Simulation summary

At the HISS level, an Ga3≡N• dangling bond near the Si₃N₄/polar GaN interfaces (0.8 Å into the GaN from interface 2, the N face, (000-1), of GaN against Si3N4, total charge +1, reaction: N-H + H on an anion → bare N + H2) (remark: one path at one site in one model; the end is hardly a minimum; a lower spin state wasn't relaxed; not checked against measurements) shows an E_FS relative to isolated DB⁰ + H₂(g) + h⁺ at the GaN VBM of -0.46 eV.